Q: What does r²SCAN give for La3Ag2Zn2Si4 [No. 71]?
A: The interband imaginary permittivity ε″ at 3 eV is 15 and the interband imaginary permittivity ε″ at 5 eV is 8.1.

Q: What does r2SCAN+rVV10 give for La3ZrSb5 [No. 193]?
A: The interband imaginary permittivity ε″ at 0.5 eV is 24, the interband imaginary permittivity ε″ at 0.75 eV is 17, the interband imaginary permittivity ε″ at 1 eV is 14, the interband imaginary permittivity ε″ at 1.25 eV is 18, the interband imaginary permittivity ε″ at 1.5 eV is 17 and the interband imaginary permittivity ε″ at 2 eV is 18.

Task: estimate the r²SCAN result for Lu2Os2Si2C [No. 12].
Answer: interband imaginary permittivity ε″ at 0.5 eV 9.9, interband imaginary permittivity ε″ at 0.75 eV 17, interband imaginary permittivity ε″ at 1 eV 15, interband imaginary permittivity ε″ at 1.25 eV 21, interband imaginary permittivity ε″ at 1.5 eV 22 and interband imaginary permittivity ε″ at 2 eV 15

Q: What does r²SCAN give for La2Au3ZnIn4 [No. 115]?
A: The interband imaginary permittivity ε″ at 0.5 eV is 44, the interband imaginary permittivity ε″ at 0.75 eV is 33, the interband imaginary permittivity ε″ at 1 eV is 23, the interband imaginary permittivity ε″ at 1.25 eV is 18, the interband imaginary permittivity ε″ at 1.5 eV is 20 and the interband imaginary permittivity ε″ at 2 eV is 15.